Calculations on orthorhombic CsCaI3 [#62] with r2SCAN+rVV10 yield a Cs rms displacement from equilibrium along a, ⟨u_a²⟩^(1/2), at 298 K of 0.224 Å, a root-mean-square displacement of cesium atoms along b at 298 K of 0.193 Å, a u_rms,∥c(Cs, 298 K) of 0.236 Å, a Ca rms displacement from equilibrium along a, ⟨u_a²⟩^(1/2), at 298 K of 0.137 Å, a root-mean-square displacement of calcium atoms along b at 298 K of 0.138 Å and a u_rms,∥c(Ca, 298 K) of 0.146 Å.
With r2SCAN, we obtain for FeCo6Al5 [#65] an Al rms displacement from equilibrium along a, ⟨u_a²⟩^(1/2), at 298 K of 0.063 Å, a root-mean-square displacement of aluminum atoms along b at 298 K of 0.064 Å and a u_rms,∥c(Al, 298 K) of 0.062 Å.
With r2SCAN, we obtain for BaSrMo2O8 [#119] a u_rms,∥c(O, 298 K) of 0.125 Å and a u_rms of O perpendicular to c at 298 K of 0.161 Å.
With r2SCAN+rVV10, we obtain for In(IO3)3 [#148] a u_rms,∥c(In, 298 K) of 0.098 Å, a u_rms of In perpendicular to c at 298 K of 0.099 Å, a u_rms,∥c(I, 298 K) of 0.124 Å, a u_rms of I perpendicular to c at 298 K of 0.101 Å, a u_rms,∥c(O, 298 K) of 0.129 Å and a u_rms of O perpendicular to c at 298 K of 0.132 Å.
With r2SCAN, we obtain for Ba3SrBiO6 [#148] a u_rms,∥c(O, 298 K) of 0.105 Å and a u_rms of O perpendicular to c at 298 K of 0.123 Å.
Calculations on MnSeO4 [#62] with r2SCAN+U yield a Mn rms displacement from equilibrium along a, ⟨u_a²⟩^(1/2), at 298 K of 0.107 Å, a root-mean-square displacement of manganese atoms along b at 298 K of 0.097 Å, a u_rms,∥c(Mn, 298 K) of 0.116 Å, a Se rms displacement from equilibrium along a, ⟨u_a²⟩^(1/2), at 298 K of 0.076 Å, a root-mean-square displacement of selenium atoms along b at 298 K of 0.090 Å and a u_rms,∥c(Se, 298 K) of 0.083 Å.
With r2SCAN, we obtain for YBO3 [#63] an O rms displacement from equilibrium along a, ⟨u_a²⟩^(1/2), at 298 K of 0.071 Å, a root-mean-square displacement of oxygen atoms along b at 298 K of 0.071 Å and a u_rms,∥c(O, 298 K) of 0.067 Å.
With r2SCAN, we obtain for CaLa2ZrO6 [#146] a u_rms,∥c(O, 298 K) of 0.101 Å and a u_rms of O perpendicular to c at 298 K of 0.087 Å.
Calculations on CuCrSbO6 [P42nm] with r2SCAN+U yield a u_rms,∥c(Cu, 298 K) of 0.052 Å, a u_rms of Cu perpendicular to c at 298 K of 0.059 Å, a u_rms,∥c(Cr, 298 K) of 0.050 Å, a u_rms of Cr perpendicular to c at 298 K of 0.058 Å, a u_rms,∥c(Sb, 298 K) of 0.049 Å and a u_rms of Sb perpendicular to c at 298 K of 0.055 Å.
Calculations on Nd2AlO3N [#107] with r2SCAN yield a u_rms,∥c(Nd, 298 K) of 0.055 Å, a u_rms of Nd perpendicular to c at 298 K of 0.063 Å, a u_rms,∥c(Al, 298 K) of 0.077 Å, a u_rms of Al perpendicular to c at 298 K of 0.052 Å, a u_rms,∥c(O, 298 K) of 0.078 Å and a u_rms of O perpendicular to c at 298 K of 0.072 Å.
With r2SCAN, we obtain for Sr7Os4O19 [#12] a Sr rms displacement from equilibrium along a, ⟨u_a²⟩^(1/2), at 298 K of 0.090 Å, a root-mean-square displacement of strontium atoms along b at 298 K of 0.097 Å, a u_rms,∥c(Sr, 298 K) of 0.085 Å, an Os rms displacement from equilibrium along a, ⟨u_a²⟩^(1/2), at 298 K of 0.059 Å, a root-mean-square displacement of osmium atoms along b at 298 K of 0.063 Å and a u_rms,∥c(Os, 298 K) of 0.060 Å.
Calculations on NaMn(SCN)3·3H2O [#147] with r2SCAN+rVV10 yield a u_rms,∥c(O, 298 K) of 0.208 Å, a u_rms of O perpendicular to c at 298 K of 0.173 Å, a u_rms,∥c(N, 298 K) of 0.185 Å, a u_rms of N perpendicular to c at 298 K of 0.169 Å, a u_rms,∥c(H, 298 K) of 0.297 Å and a u_rms of H perpendicular to c at 298 K of 0.220 Å.
With r2SCAN, we obtain for SmBO3 [P-1] a Sm rms displacement from equilibrium along a, ⟨u_a²⟩^(1/2), at 298 K of 0.066 Å, a root-mean-square displacement of samarium atoms along b at 298 K of 0.066 Å, a u_rms,∥c(Sm, 298 K) of 0.063 Å, a B rms displacement from equilibrium along a, ⟨u_a²⟩^(1/2), at 298 K of 0.073 Å, a root-mean-square displacement of boron atoms along b at 298 K of 0.073 Å and a u_rms,∥c(B, 298 K) of 0.071 Å.
With r2SCAN+rVV10, we obtain for CsLuS2 [P63/mmc] a u_rms,∥c(Cs, 298 K) of 0.110 Å, a u_rms of Cs perpendicular to c at 298 K of 0.119 Å, a u_rms,∥c(Lu, 298 K) of 0.088 Å, a u_rms of Lu perpendicular to c at 298 K of 0.082 Å, a u_rms,∥c(S, 298 K) of 0.089 Å and a u_rms of S perpendicular to c at 298 K of 0.089 Å.
Calculations on BiCuSnS4 [#74] with r2SCAN yield a Sn rms displacement from equilibrium along a, ⟨u_a²⟩^(1/2), at 298 K of 0.112 Å, a root-mean-square displacement of tin atoms along b at 298 K of 0.096 Å, a u_rms,∥c(Sn, 298 K) of 0.100 Å, a S rms displacement from equilibrium along a, ⟨u_a²⟩^(1/2), at 298 K of 0.104 Å, a root-mean-square displacement of sulfur atoms along b at 298 K of 0.097 Å and a u_rms,∥c(S, 298 K) of 0.101 Å.
With r2SCAN+U, we obtain for Ni5O8 [R-3m] a u_rms,∥c(Ni, 298 K) of 0.068 Å, a u_rms of Ni perpendicular to c at 298 K of 0.055 Å, a u_rms,∥c(O, 298 K) of 0.073 Å and a u_rms of O perpendicular to c at 298 K of 0.065 Å.
With r2SCAN+rVV10, we obtain for GeSbTe3 [#148] a u_rms,∥c(Ge, 298 K) of 0.152 Å, a u_rms of Ge perpendicular to c at 298 K of 0.121 Å, a u_rms,∥c(Sb, 298 K) of 0.175 Å, a u_rms of Sb perpendicular to c at 298 K of 0.128 Å, a u_rms,∥c(Te, 298 K) of 0.154 Å and a u_rms of Te perpendicular to c at 298 K of 0.130 Å.
Calculations on GaTaO4 [Cmmm] with r2SCAN yield a Ga rms displacement from equilibrium along a, ⟨u_a²⟩^(1/2), at 298 K of 0.061 Å, a root-mean-square displacement of gallium atoms along b at 298 K of 0.077 Å, a u_rms,∥c(Ga, 298 K) of 0.055 Å, a Ta rms displacement from equilibrium along a, ⟨u_a²⟩^(1/2), at 298 K of 0.051 Å, a root-mean-square displacement of tantalum atoms along b at 298 K of 0.090 Å and a u_rms,∥c(Ta, 298 K) of 0.056 Å.
Calculations on CuRhGeS4 [#74] with r2SCAN yield a Cu rms displacement from equilibrium along a, ⟨u_a²⟩^(1/2), at 298 K of 0.094 Å, a root-mean-square displacement of copper atoms along b at 298 K of 0.097 Å, a u_rms,∥c(Cu, 298 K) of 0.096 Å, a Rh rms displacement from equilibrium along a, ⟨u_a²⟩^(1/2), at 298 K of 0.061 Å, a root-mean-square displacement of rhodium atoms along b at 298 K of 0.058 Å and a u_rms,∥c(Rh, 298 K) of 0.058 Å.
Calculations on Ba2Cu2CoO2S2 [#139] with r2SCAN yield a u_rms,∥c(Ba, 298 K) of 0.087 Å, a u_rms of Ba perpendicular to c at 298 K of 0.083 Å, a u_rms,∥c(Cu, 298 K) of 0.123 Å, a u_rms of Cu perpendicular to c at 298 K of 0.145 Å, a u_rms,∥c(Co, 298 K) of 0.092 Å and a u_rms of Co perpendicular to c at 298 K of 0.072 Å.
Calculations on AgCuS [Cmcm] with r2SCAN yield a S rms displacement from equilibrium along a, ⟨u_a²⟩^(1/2), at 298 K of 0.127 Å, a root-mean-square displacement of sulfur atoms along b at 298 K of 0.125 Å and a u_rms,∥c(S, 298 K) of 0.134 Å.
Calculations on SrZr4N6 [#63] with r2SCAN yield a Sr rms displacement from equilibrium along a, ⟨u_a²⟩^(1/2), at 298 K of 0.064 Å, a root-mean-square displacement of strontium atoms along b at 298 K of 0.070 Å, a u_rms,∥c(Sr, 298 K) of 0.076 Å, a Zr rms displacement from equilibrium along a, ⟨u_a²⟩^(1/2), at 298 K of 0.060 Å, a root-mean-square displacement of zirconium atoms along b at 298 K of 0.058 Å and a u_rms,∥c(Zr, 298 K) of 0.060 Å.
With r2SCAN+rVV10, we obtain for AgCd2InSe4 [#121] a u_rms,∥c(Se, 298 K) of 0.139 Å and a u_rms of Se perpendicular to c at 298 K of 0.134 Å.
With r2SCAN+rVV10, we obtain for BaAuAs [P63/mmc] a u_rms,∥c(Ba, 298 K) of 0.096 Å, a u_rms of Ba perpendicular to c at 298 K of 0.098 Å, a u_rms,∥c(Au, 298 K) of 0.104 Å, a u_rms of Au perpendicular to c at 298 K of 0.103 Å, a u_rms,∥c(As, 298 K) of 0.120 Å and a u_rms of As perpendicular to c at 298 K of 0.084 Å.
Calculations on MnSb2F12 [#2] with r2SCAN+U+rVV10 yield a F rms displacement from equilibrium along a, ⟨u_a²⟩^(1/2), at 298 K of 0.145 Å, a root-mean-square displacement of fluorine atoms along b at 298 K of 0.144 Å and a u_rms,∥c(F, 298 K) of 0.146 Å.
With r2SCAN+rVV10, we obtain for C6H6Li2O6 [C2/m] a C rms displacement from equilibrium along a, ⟨u_a²⟩^(1/2), at 298 K of 0.099 Å, a root-mean-square displacement of carbon atoms along b at 298 K of 0.134 Å, a u_rms,∥c(C, 298 K) of 0.091 Å, an O rms displacement from equilibrium along a, ⟨u_a²⟩^(1/2), at 298 K of 0.114 Å, a root-mean-square displacement of oxygen atoms along b at 298 K of 0.158 Å and a u_rms,∥c(O, 298 K) of 0.119 Å.
Calculations on Sr3LaRhO6 [R-3c] with r2SCAN yield a u_rms,∥c(O, 298 K) of 0.079 Å and a u_rms of O perpendicular to c at 298 K of 0.089 Å.
Calculations on Dy2S3 [#62] with r2SCAN yield a Dy rms displacement from equilibrium along a, ⟨u_a²⟩^(1/2), at 298 K of 0.085 Å, a root-mean-square displacement of dysprosium atoms along b at 298 K of 0.072 Å, a u_rms,∥c(Dy, 298 K) of 0.084 Å, a S rms displacement from equilibrium along a, ⟨u_a²⟩^(1/2), at 298 K of 0.083 Å, a root-mean-square displacement of sulfur atoms along b at 298 K of 0.081 Å and a u_rms,∥c(S, 298 K) of 0.082 Å.
Calculations on BaCaCdSb2 [Cmc21] with r2SCAN+rVV10 yield a Ba rms displacement from equilibrium along a, ⟨u_a²⟩^(1/2), at 298 K of 0.107 Å, a root-mean-square displacement of barium atoms along b at 298 K of 0.103 Å, a u_rms,∥c(Ba, 298 K) of 0.133 Å, a Ca rms displacement from equilibrium along a, ⟨u_a²⟩^(1/2), at 298 K of 0.107 Å, a root-mean-square displacement of calcium atoms along b at 298 K of 0.121 Å and a u_rms,∥c(Ca, 298 K) of 0.101 Å.
Calculations on InAlSb2 [#160] with r2SCAN+rVV10 yield a u_rms,∥c(In, 298 K) of 0.118 Å, a u_rms of In perpendicular to c at 298 K of 0.124 Å, a u_rms,∥c(Al, 298 K) of 0.112 Å, a u_rms of Al perpendicular to c at 298 K of 0.111 Å, a u_rms,∥c(Sb, 298 K) of 0.107 Å and a u_rms of Sb perpendicular to c at 298 K of 0.109 Å.
With r2SCAN, we obtain for Na2Se2O7 [#2] an O rms displacement from equilibrium along a, ⟨u_a²⟩^(1/2), at 298 K of 0.141 Å, a root-mean-square displacement of oxygen atoms along b at 298 K of 0.143 Å and a u_rms,∥c(O, 298 K) of 0.132 Å.
Calculations on V3As2O9 [#100] with r2SCAN+U+rVV10 yield a u_rms,∥c(V, 298 K) of 0.094 Å, a u_rms of V perpendicular to c at 298 K of 0.063 Å, a u_rms,∥c(As, 298 K) of 0.082 Å, a u_rms of As perpendicular to c at 298 K of 0.078 Å, a u_rms,∥c(O, 298 K) of 0.107 Å and a u_rms of O perpendicular to c at 298 K of 0.090 Å.